r2SCAN predicts that an O atom (bonded to 1 In, 1 Ga and 1 Zn; 2.82 Å from the defect) at an O vacancy (charge 0; the missing O was bonded to 2 In and 1 Zn; nearest metals Zn at 1.7 Å, In at 1.9 Å, In at 2.4 Å, Zn at 2.9 Å and Zn at 3.1 Å) in amorphous InGaZnO4 (cooled at 270 K/ps) (remark: not checked against measurements; a learned potential made the glass; with the core hole its sign may differ) has an initial-state O 1s binding-energy shift (relative to its element's mean in the defect-free film) of -0.27 eV and an initial-state O 1s binding-energy shift (relative to the same atom without the defect) of 0.03 eV.